r2SCAN+D4 predicts that IrTeI in P3m1 has a cell volume per atom of 28.2 Å^3/atom. DFT (PBE) gives AgMnF₄ in I4₁md, tetragonal a cell volume per atom of 15.3 Å^3/atom.